Calculated properties

cubic HfPtSi (F4̄3m, No. 216) / PBE / E_form: -0.98 eV per atom
SnHfGe2 (P-4m2) / LAK / E_form: 0.27 eV per atom
AlB5N5P (Cm) / r2SCAN+D3(BJ) (remark: doubtful: it includes the strain energy of another functional's geometry) / E_form: -1.02 eV per atom
monoclinic Mg₂CdSn₅O₈ (Pm, No. 6) / r2SCAN (remark: doubtful: it includes the strain energy of another functional's geometry) / E_form: -1.67 eV per atom
Ba2CuTeSe6 (I4/m) / LAK (remark: doubtful: it includes the strain energy of another functional's geometry) / E_form: -0.87 eV per atom
tetragonal ordered SrZr₀.₅Ti₀.₅O₃ (P4mm, No. 99) / SevenNet-l3i5 (machine-learned potential) / E_form: -3.15 eV per atom
Hf3Ge3N8 (R-3m) / MACE-MPA-0 (machine-learned potential) / E_form: -0.76 eV per atom
TiRu2Ag (Fm-3m) / PBE / E_form: 0.12 eV per atom
tetragonal Mg₂GeZnO₄ (P4/mmm, No. 123) / LDA (remark: doubtful: it includes the strain energy of another functional's geometry) / E_form: -2.05 eV per atom
cubic GeS (Fm3̄m, No. 225) / r2SCAN+rVV10 / E_form: -0.23 eV per atom; vs experiment: GeS (Pnma): formation enthalpy -69 kJ/mol, or -0.358 eV/atom (298 K)
wurtzite ZnO (P63mc) / PBE / E_form: -1.44 eV per atom; vs experiment: formation enthalpy -350.46 kJ/mol (single crystal, 298.15 K, calorimetry)
monoclinic PtNiGe₂ (P2₁/m, No. 11) / PBE (remark: doubtful: it includes the strain energy of another functional's geometry) / E_form: -0.38 eV per atom
pretulite (ScPO₄) / PBEsol / E_form: -3.03 eV per atom
rhombohedral AuAlOSe (R3m, No. 160) / PBE+D3(BJ) / E_form: -1.06 eV per atom
rhombohedral ordered In₀.₅Ga₀.₅P₀.₅Sb₀.₅ (R3m, No. 160) / PBE (remark: doubtful: it includes the strain energy of another functional's geometry) / E_form: -0.21 eV per atom
trigonal ordered Zn₂Ge₀.₅Si₀.₅O₄ (P3m1, No. 156) / PBEsol / E_form: -1.76 eV per atom
Nb2AsP (P1) / r2SCAN / E_form: -0.94 eV per atom
trigonal Tl₂CuInCl₆ (P3̄m1, No. 164) / MACE-MPA-0 (machine-learned potential) / E_form: -1.02 eV per atom
monoclinic CrPS₄ (C2/m, No. 12), ferromagnetic order / rev-vdW-DF2 / E_form: -0.53 eV per atom
tetragonal BaCrSb₂ (I4/mmm, No. 139) / PBEsol / E_form: -0.39 eV per atom
hexagonal Mn₃Pt₃SbP₂ (P6̄, No. 174) / MACE-MPA-0 (machine-learned potential) / E_form: -0.30 eV per atom
AgScSe2 (P4/mmm) / MACE-MPA-0 (machine-learned potential) / E_form: -0.97 eV per atom
YSc3Ga2N6 (P3m1) / PBEsol / E_form: -1.33 eV per atom
hexagonal HfC (P6₃mc, No. 186), starting from P63mc structure 1 / PBEsol (remark: doubtful: it includes the strain energy of another functional's geometry) / E_form: -0.35 eV per atom; vs experiment: HfC (Fm-3m): formation enthalpy -230.1 kJ/mol (298 K)